Calculated properties

* surface product of (t-BuN)2Mo(NMe2)2 + O-H* → O-Mo(N-t-Bu)2(NMe2)* + NHMe2 on a-Al2O3 with 7.2 OH sites per square nanometer, reaction Mo(NtBu)2(NMe2)* + H2 → MoH(NtBu)(NHtBu)(NMe2)*, 2.22 nm² cell, gas at 10 Pa: transition-state theory on HSE06-D3(BJ)//r²SCAN+rVV10 (remark: not checked against measurements; one patch of a glass that a learned potential made; the precursor's own reaction is doubtful; the slab has a lower form; with estimated vibrations) log10 k_fwd (k_fwd in s⁻¹, adsorbed reactant) at 250 °C -6.1
* polar orthorhombic (Pca21) Hf0.5Zr0.5O2 with C on 6.25% of the cation sites, stress-free, one quasi-random Hf15Zr15C2O64 cell: r²SCAN+rVV10 (remark: not checked against measurements) average high-frequency dielectric constant ε∞ 4.74
* monoclinic HfO2 in P21/c, N on O's site next to interstitial H, charge -1, spin 1/2, on the O site with 3 Hf at a mean 2.08 Å, about C1 symmetry, nucleus: Hf with 6 O at 2.11 to 2.25 Å, 1 N at 2.15 Å and 1 H at 2.39 Å, with the most spin: HSE06 hybrid DFT (remark: hardly checked against measurements for such a metal; this charge is never the stable one; the orbital term is left out, and may be large; the isotropic part lacks core polarization) A_iso(¹⁷⁷Hf) -22.9 MHz, b(¹⁷⁷Hf) in A∥ = a + 2b 6.19 MHz
* Al(C2H5)2(acac) adsorbed on Al/Rh-terminated RhAl(110), acac: acetylacetonate: detailed balance with unit sticking on rev-vdW-DF2 (remark: this method missed its lab check on binding energies) log10(k_des/s⁻¹) at 200 °C 3.5, log10(k_des/s⁻¹) at 300 °C 6.6, log10(k_des/s⁻¹) at 400 °C 8.8
* amorphous InGaZnO4, In atom (bonded to 5 O; 3.99 Å from the defect) at an O vacancy (charge +2; the missing O was bonded to 2 In, 1 Ga and 1 Zn; nearest metals In at 2.3 Å, Zn at 2.4 Å, In at 2.5 Å, Ga at 2.8 Å and Zn at 3.3 Å): r2SCAN meta-GGA (remark: not checked against measurements; a learned potential made the glass; without the cell's charged background, about 0.2 eV higher per unit of positive charge; with the core hole its sign may differ) ΔEB(In 1s, initial state) with respect to the pristine-film In average -0.33 eV, defect-induced initial-state shift in the In 1s binding energy of the same atom -0.15 eV
* gaseous silicon tetrafluoride (SiF4), F atom (bonded to Si; one of 4 alike), isolated molecule: RPBE ΔSCF on r²SCAN+rVV10 geometries F 1s photoelectron peak position on a vacuum-referenced binding-energy scale calibrated with one experimental line 694.34 eV, F 1s core-electron binding energy shift (ΔCEBE) relative to F bound to H in an isolated HF molecule 0.03 eV
* amorphous HfF4, reaction HfBr3* + F* → Hf vacancy + HfFBr3(g) at a top Hf atom (originally bonded to 6 F), 1.39 nm² cell: r²SCAN+rVV10 (remark: not checked against measurements; a state may be metastable; one site of one small amorphous model) desorption energy of the volatile etch product 2.65 eV
* OH/NH-terminated β-Si3N4(0001) (6.0/6.0 per nm²) after swapping 6.0 OH per nm² for Cl, reaction OH(surface) + HCl(g) → Cl(surface) + H2O(g), 1.50 nm² cell: HSE06//r²SCAN+rVV10 (remark: not checked against measurements; the starting surface has a lower form) mean reaction energy between zero coverage and this coverage 0.27 eV, ΔEr averaged over the coverage interval starting at 4.0 nm⁻² and ending at this coverage 0.28 eV
* structurally distorted (100)-oriented cubic TaN with a bare surface, Si atom (bonded to 2 C and 2 N, and to N of the surface) of intact adsorbed SiMe2(NMe2)2, coverage 0.65 per nm²: r²SCAN ΔSCF on r²SCAN+rVV10 geometries (remark: not checked against measurements; the thin slab distorts; the surface is metastable, as it has a lower form; partly dissociated, with a bond stretched by over 18%; the slab is probably too thin, so it may be 0.4 eV off) core-level Si 2p3/2 binding-energy shift (relative to Si bonded to 2 N and 2 C in gaseous SiMe2(NMe2)2, after adding the adsorbate-free surface's work function) -0.83 eV, initial-state part of the Si 2p3/2 shift (relative to Si bonded to 2 N and 2 C in gaseous SiMe2(NMe2)2, after adding the adsorbate-free surface's work function) 1.50 eV, final-state (screening) part of the Si 2p3/2 shift (relative to Si bonded to 2 N and 2 C in gaseous SiMe2(NMe2)2, after adding the adsorbate-free surface's work function) -2.33 eV
* gaseous [Zn(OEt)2]2: PBE0-D3(BJ) min. d(Zn-O) (central atom–ligand) 1.790 Å, max. Zn-O bond length (central atom to ligand) 1.933 Å, central Zn atomic charge from intrinsic atomic orbitals 1.47 e, central-atom Zn charge from Bader charge analysis 1.29 e, distance between the two central atoms 2.909 Å
* CO adsorption complex on Si0.5Ge0.5(100)-(2x1) at an chlorine coverage of one atom per dimer atom, coverage 0.82 per nm², intact: r²SCAN+rVV10 (remark: one random arrangement of the alloy) minimum nonbonded O(ads)···Cl(surf) distance 3.37 Å, largest change in d(C–O) from the free to the adsorbed molecule 0.000 Å
* H2O adsorbed on Mo(321): detailed balance with unit sticking on optB88-vdW//rev-vdW-DF2 (remark: the same calculation in rev-vdW-DF2 missed its lab check on binding energies) log10(k_des/s⁻¹) at 200 °C 6.8, log10(k_des/s⁻¹) at 300 °C 8.2, log10(k_des/s⁻¹) at 400 °C 9.2
* gas-phase reaction In(tBu)3 → InH(tBu)2 + Me2C=CH2: ωB97M(2)//PBE0-D3(BJ) (remark: not checked against measurements) reaction enthalpy at 298 K 74.4 kJ mol⁻¹
* ferroelectric LiNbO3 in R3c, W on Li's site: DD-RSH-CAM most positive stable charge 5 e, lowest stable charge state -1 e
* Ti in P63/mmc, interstitial F, under 1 bar of F2, if no compound forms: PBEsol on rescaled r²SCAN geometries (remark: not checked against measurements; beyond the dilute limit, so only a formal value) log10 of the fluorine solubility (atoms per host atom) at 100 °C 43.2, log10 of the fluorine solubility (atoms per host atom) at 400 °C 22.1, log10 of the fluorine solubility (atoms per host atom) at 800 °C 12.3
* a-SiO2 functionalized with OH at 4.1 groups/nm², C atom (in a molecule with no bond to the surface; bonded to H, 2 C and Ru; one of 10 alike) of intact adsorbed RuCp2, coverage 0.69 per nm²: PBEsol ΔSCF on r²SCAN+rVV10 geometries (remark: not checked against measurements; one small patch, and a learned potential made the glass; the surface is metastable, as it has a lower form) core-level C 1s binding-energy shift (relative to C bonded to H, 2 C and Ru in gaseous RuCp2) 0.16 eV
* Si-terminated IrSi(011) slab with Pt substituted at one Si site 1.5 Å below the surface, axes b < a < c: BEEF-vdW on rescaled rev-vdW-DF2 geometries (remark: the same calculation in rev-vdW-DF2 missed its lab check on pure metals; reference state: a whole plane shifted sideways, so it may depend on the slab's size) segregation energy relative to the equivalent site 4.5 Å below the surface (negative if this site is favored) -0.53 eV
* the reaction NbCl5(g) + 13/2 SiH3Cl(g) → NbSi2(s) + 5/4 SiCl4(g) + 13/4 SiH2Cl2(g) + 13/2 H2(g): ωB97M-V with measured sublimation enthalpies and rev-vdW-DF2's formation energy of the solid (remark: this method missed its lab check) reaction enthalpy ΔH at T = 298 K -4.06 eV
* gas-phase reaction TiH(OMe)3 → Ti(OMe)2 + MeOH: ωB97M(2)//PBE0-D3(BJ) (remark: not checked against measurements; the saddle lies below the separated products; the program warned about an electronic state; the products need a change of spin) single-step barrier height in enthalpy at 298 K 238.7 kJ mol⁻¹
* a-InGaZnO (In:Ga:Zn = 3:1:1), O atom (bonded to 4 In at 2.12 to 2.38 Å), defect-free, quenched sample 3: r²SCAN with semicore states (remark: such values missed their lab check; a learned potential made the glass) electric quadrupole coupling constant C_Q of the O-17 nucleus 2.99 MHz
* 4H-SiC in P6_3mc, #186, tungsten replacing silicon, in its lowest form at each charge: DD-r²SCAN (remark: not checked against measurements) defect relaxation volume for q = 0 7.9 Å³, formation energy sensitivity to equibiaxial tensile strain in the (001) plane for the defect with charge 0, ∂E_form/∂ε -254 meV/%, slope of defect formation energy vs. axial tensile strain, uniaxial stress in the [100] direction, q = 0 -101 meV/%
* interstitial hydrogen near the Si4O5N2/Si(001) heterointerface, 1.3 Å into the Si from interface 1, bonded to 1 Si at charge +1, bonded to 1 Si at charge -1: HSE06 hybrid DFT (remark: one site in one model; one charge is only metastable; includes a wider rearrangement of the stack; a lower state of another sort isn't counted; not converged with the cell's size; its depth differs with its charge; this method missed its lab check; includes rebonding) mass-weighted displacement ΔQ between charge states 0 and -1 10.4 amu^½ Å
* near-interface Ga dangling bond with three N back-bonds at SiO2/GaN(1-100), 0.6 Å into the GaN from interface 1: HSE06 hybrid DFT (remark: one site in one model; this method failed its lab check on Si and SiC) (+1/0) charge transition level above the VBM of GaN 2.85 eV
* hydrogen interstitial (H_i) in a-In-Ga-Zn-O with In:Ga:Zn = 2:2:1, charge -1, with H bonded to Zn at 1.64 Å, In at 1.93 Å, and 2.63 Å from the nearest O: r2SCAN meta-GGA (remark: a learned potential made the glass; this method's wavenumbers just missed their lab check) wavenumber of the stiffest harmonic H mode 1543 cm⁻¹, Bader charge of H -0.43 e
* gaseous LiH, name: lithium hydride: B2GP-PLYP-D3(BJ)//ωB97X-D3(BJ) (remark: more diffuse functions might bind the anion more) adiabatic electron affinity (AEA) 0.30 eV
* diamond cubic Si in Fd-3m, #227, iridium on a lattice site: r²SCAN with HSE06 band edges (remark: spin-orbit coupling matters here, and is left out; less sure for a partly filled d or f shell) (+/0) donor level above the valence band 0.63 eV, (+/0) donor level below the conduction band 0.51 eV; vs expt.: Si (Fd-3m): defect level below the conduction band = 0.62 eV (for Ir, donor, substitutional, DLTS)
* *C2H6 → *C2H5 + *H over Ru(10-15): harmonic transition-state theory on r²SCAN+rVV10//rev-vdW-DF2 (remark: the same calculation in rev-vdW-DF2 missed its lab check on barriers) log10 of the rate constant of the forward reaction in s⁻¹ at 200 °C 9.5, log10 of the rate constant of the forward reaction in s⁻¹ at 300 °C 10.0, log10 of the rate constant of the forward reaction in s⁻¹ at 400 °C 10.3, log10 kb (s⁻¹ per site, unit coverages) at 300 °C 5.5, log10 of the fraction of gas-phase collisions with the surface that lead to reaction at 300 °C 0.0
* gaseous FeCpCl, name: chloro(cyclopentadienyl)iron: ωB97M-V//ωB97X-D3(BJ) (remark: a ground state's spin is unsure; spin-contaminated) change in cation energy upon geometry optimization from the neutral structure -0.17 eV
* IrH(CO)3* → Ir(CO)3* + H* on Al/Ir-terminated IrAl(110): harmonic transition-state theory on r²SCAN+rVV10//rev-vdW-DF2 (remark: the same calculation in rev-vdW-DF2 missed its lab check on barriers) log10 of the rate constant of the forward reaction in s⁻¹ at 200 °C 12.7, log10 of the rate constant of the forward reaction in s⁻¹ at 300 °C 12.8, log10 of the rate constant of the forward reaction in s⁻¹ at 400 °C 12.9, log10 kb (s⁻¹ per site, unit coverages) at 300 °C 7.2
* TiSi2 in Fddd, #70, vacancy-mediated germanium diffusion, on Si's site, paired with a vacancy of Si, axes a < b < c: RPBE on r²SCAN geometries (remark: not checked against measurements) solute–vacancy binding enthalpy at 0 K (positive when the pair is bound) 0.15 eV
* zinc blende InSb, gallium replacing indium: DD-RSH-CAM (remark: this method missed its lab check) sole stable charge state 0.00 e
* *CH3F → *CH3 + *F over Rh(211): harmonic transition-state theory on r²SCAN+rVV10//rev-vdW-DF2 (remark: the same calculation in rev-vdW-DF2 missed its lab check on barriers; the slab's lower magnetic state isn't used) log10 of the rate constant of the forward reaction in s⁻¹ at 200 °C 2.3, log10 of the rate constant of the forward reaction in s⁻¹ at 300 °C 3.8, log10 of the rate constant of the forward reaction in s⁻¹ at 400 °C 5.0, log10 kb (s⁻¹ per site, unit coverages) at 300 °C -7.5, log10 of the fraction of gas-phase collisions with the surface that lead to reaction at 300 °C -6.5